Simulation summary

Formula; Case; Theory; Remark; Result
α-cristobalite SiO2(101) with 4.9 single silanols per nm²; "C atom (in C6H19BHfN3O2; bonded to 3 H and N; one of 6 alike) of the adsorbed product of the step B-O-H* + Hf(NMe2)4 → B-O-Hf(NMe2)3* + HNMe2 (earlier: BCl3 binds at O-H and loses Cl as HCl, then H2O replaces the grafted group's Cl with OH, releasing HCl (twice)), coverage 0.61 per nm²"; r²SCAN ΔSCF on r²SCAN+rVV10 geometries; "its lab check passed, but had no case like this; the product may have lower forms"; carbon 1s ionisation energy referred to the adsorbate-free surface's vacuum level after calibration against a single measured line 290.76 eV
hydroxylated monoclinic HfO2(-111), with 2.3 terminal OH and 2.3 bridging OH per nm²; "C atom (bonded to 3 H and N; one of 4 alike) of intact adsorbed SiMe2(NMe2)2, coverage 0.76 per nm²"; HSE06 ΔSCF on r²SCAN+rVV10 geometries; its lab check passed, but had no case like this; carbon 1s ionisation energy referred to the adsorbate-free surface's vacuum level after calibration against a single measured line 290.59 eV
OH-terminated amorphous Al₂O₃ (7.2 OH nm⁻²); "C atom (bonded to 3 H and Si; one of 3 alike) of intact adsorbed SiMe3(OMe), adsorption density 0.90 nm⁻²"; HSE06 ΔSCF on r²SCAN+rVV10 geometries; "its lab check passed, but had no case like this; one small patch, and a learned potential made the glass; the surface is metastable, as it has a lower form"; carbon 1s ionisation energy referred to the adsorbate-free surface's vacuum level after calibration against a single measured line 289.91 eV
pristine Ru(0001); "C atom (in C14H17Ru; bonded to H, 2 C and Ru, and to 2 Ru of the surface) of the adsorbed product of the step Ru(EtCp)2 → C14H17Ru* + H* (Ru(EtCp)2 dissociates at a C-H bond of an ethyl's CH3), adsorption density 0.99 nm⁻²"; r²SCAN ΔSCF on r²SCAN+rVV10 geometries; "its lab check passed, but had no case like this; the product may have lower forms"; C 1s binding energy (referenced to the Fermi level, calibrated to one measured line) 285.45 eV
pristine Mo(110); "C atom (in CH3; bonded to 3 H, and to 3 Mo of the surface; one of 2 alike) of reacted InMe3 (split into CH3In (on Mo) and 2 × CH3 (on Mo)), adsorption density 0.89 nm⁻²"; PBEsol ΔSCF on r²SCAN+rVV10 geometries; "its lab check passed, but had no case like this; other products may be lower"; C 1s binding energy (referenced to the Fermi level, calibrated to one measured line) 284.30 eV
Si(100)-(2×1) with the dangling bond of every dimer atom saturated by one Cl; C atom (bonded to 3 H and C) of intact adsorbed BuNH2, adsorption density 0.85 nm⁻²; PBEsol ΔSCF on r²SCAN+rVV10 geometries; -; carbon 1s ionisation energy referred to the adsorbate-free surface's vacuum level after calibration against a single measured line 290.38 eV